Task: estimate the HSE06 result for Hf substituting for Zr (next to 12 Co and 4 Zr) in Zr3Co8In in P3m1 (16.7% Hf).
Answer: DOS within ~0.4 eV of E_F 0.409 states/eV per atom, electron spin polarization in an energy window around E_F 2.27 %, total spin magnetic moment of the cell 25.14 μB and maximum atom-resolved spin moment 2.066 μB

Task: estimate the r2SCAN+SOC result for a neutral Ga vacancy (5-fold site) in LaZnGa3 in P-1 (30-atom cell).
Answer: DOS within ~0.4 eV of E_F 0.336 states/eV per atom

Q: What does r2SCAN give for Co3UScGe in P63mc, no. 186?
A: The DOS within ~0.4 eV of E_F is 0.951 states/eV per atom and the ΔE_mix vs. P63/mmc U2Co3Ge and P63/mmc Sc2Co3Ge is 75.02 meV/atom.

Q: What does PBEsol give for Sn3Cu8 in C2/m, no. 12?
A: The DOS within ~0.4 eV of E_F is 0.302 states/eV per atom.

Q: What does MS-PBEl give for the point defect Vac_Zr× (site 3 of 3) in Zr5C3Sn2 in P-1, no. 2 (30-atom supercell)?
A: The DOS within ~0.4 eV of E_F is 0.326 states/eV per atom.

Task: estimate the HSE06 result for the point defect Ta_Y (next to 10 Ga and 3 Ni) in Ga4NiRuY2 in Amm2, no. 38 (1-in-8 replacement).
Answer: DOS within ~0.4 eV of E_F 0.456 states/eV per atom

Task: estimate the r2SCAN+SOC result for Ti2V4MoWSi4 in Cm.
Answer: DOS within ~0.4 eV of E_F 0.666 states/eV per atom

Task: estimate the PBEsol result for the point defect Sn_Ti (site 2 of 2) in NbTi4Zr2N7 in R-3m, no. 166 (dopant: Sn, 25%).
Answer: DOS within ~0.4 eV of E_F 0.325 states/eV per atom

Task: estimate the BEEF-vdW result for rock-salt InP in Fm-3m.
Answer: DOS within ~0.4 eV of E_F 0.482 states/eV per atom

Q: What does PBEsol give for the point defect H_i× in Cu4ScLa in P6/mmm, no. 191 (24-atom supercell)?
A: The DOS within ~0.4 eV of E_F is 0.682 states/eV per atom.

Task: estimate the r2SCAN result for the point defect W_Sc (site 2 of 2) in Sc4C2Bi in R-3m, no. 166 (dopant: W, 6.25%).
Answer: DOS within ~0.4 eV of E_F 0.583 states/eV per atom

Q: What does LDA give for Si substituting for Al (10-fold site) in NiAl2 in I4/mmm (1 in 20)?
A: The DOS within ~0.4 eV of E_F is 0.377 states/eV per atom.

Task: estimate the PBEsol result for the point defect Nb_Sc (13-fold site) in Au2CoSc3 in P4/mmm, no. 123 (1-in-12 replacement).
Answer: DOS within ~0.4 eV of E_F 0.853 states/eV per atom, electron spin polarization in an energy window around E_F -1.00 % and maximum atom-resolved spin moment 0.135 μB

Q: What does HSE06 give for the point defect In_Cu in Cu3AsS4 in P-43m, no. 215 (1-in-12 replacement)?
A: The DOS within ~0.4 eV of E_F is 0.175 states/eV per atom.

Q: What does PBEsol give for a neutral Si vacancy in ScCu2Si2 in I4/mmm (25-atom cell)?
A: The DOS within ~0.4 eV of E_F is 0.343 states/eV per atom.

Q: What does r2SCAN give for AuPtRh2Mg4 in R-3m, no. 166?
A: The DOS within ~0.4 eV of E_F is 0.244 states/eV per atom.

Q: What does BLYP give for Mg4IrRhSn2 in P-6m2?
A: The DOS within ~0.4 eV of E_F is 0.395 states/eV per atom.

Q: What does r2SCAN+rVV10 give for a neutral Cr vacancy (12-fold site) in MoCr2 in P63/mmc (36-atom cell)?
A: The DOS within ~0.4 eV of E_F is 1.219 states/eV per atom.

Q: What does LAK give for Pd2AgSn in Fm-3m?
A: The DOS within ~0.4 eV of E_F is 0.397 states/eV per atom.

Q: What does MS-PBEl give for Ta2Se in P4/nmm?
A: The DOS within ~0.4 eV of E_F is 0.572 states/eV per atom.

Q: What does r2SCAN give for Ga substituting for Zn in Y3Zn in P4/mmm (1 in 8)?
A: The DOS within ~0.4 eV of E_F is 1.193 states/eV per atom.

Q: What does r2SCAN give for the point defect Ir_i× in Al5Cu3Ir2 in C2/m, no. 12 (30-atom supercell)?
A: The DOS within ~0.4 eV of E_F is 0.308 states/eV per atom.

Q: What does HSE06 give for Au11CuSi2 in Immm, no. 71 (pair in the middle configuration)?
A: The DOS within ~0.4 eV of E_F is 0.265 states/eV per atom.

Task: estimate the HSE06 result for As substituting for Nb (7-fold site) in Nb5Te4 in I4/m (1 in 15) (remark: doubtful: the cells may differ in a second way, such as a distortion that only some of them made, so their differences needn't come from the stated change).
Answer: DOS within ~0.4 eV of E_F 0.350 states/eV per atom

Task: estimate the r2SCAN result for the point defect Ti_V in V2Ba2O5 in P4/mmm, no. 123 (1-in-8 replacement).
Answer: DOS within ~0.4 eV of E_F 0.311 states/eV per atom, electron spin polarization in an energy window around E_F 82.68 % and maximum atom-resolved spin moment 1.806 μB

Q: What does HSE06 give for the point defect Li_Cu (site 5 of 6) in Al3Cu6Co in P3m1, no. 156 (dopant: Li, 16.7%)?
A: The DOS within ~0.4 eV of E_F is 0.250 states/eV per atom, the electron spin polarization in an energy window around E_F is -12.40 %, the total spin magnetic moment of the cell is 1.519 μB and the maximum atom-resolved spin moment is 1.723 μB.

Task: estimate the r2SCAN result for the point defect Mg_Zn in ZnAuZr2 in I4/mmm, no. 139 (1-in-8 replacement).
Answer: DOS within ~0.4 eV of E_F 0.932 states/eV per atom

Task: estimate the HISS result for the point defect Cu_Au in ZnAg7Au3 in P3, no. 143 (1-in-9 replacement) (remark: doubtful).
Answer: DOS within ~0.4 eV of E_F 0.197 states/eV per atom

Q: What does HSE06 give for Ti3B4 in Immm, no. 71?
A: The DOS within ~0.4 eV of E_F is 0.247 states/eV per atom.

Task: estimate the LDA result for Bi2AuMg6 in P-62m, no. 189.
Answer: DOS within ~0.4 eV of E_F 0.280 states/eV per atom

Q: What does r2SCAN+SOC give for LuCu6O8 in I4/mmm?
A: The DOS within ~0.4 eV of E_F is 0.434 states/eV per atom.

Q: What does HSE06 give for the point defect P_N (next to 6 V) in V2Ti2CN3 in R-3m, no. 166 (1-in-12 replacement)?
A: The DOS within ~0.4 eV of E_F is 0.150 states/eV per atom, the electron spin polarization in an energy window around E_F is -38.36 %, the total spin magnetic moment of the cell is 4.117 μB and the maximum atom-resolved spin moment is 1.804 μB.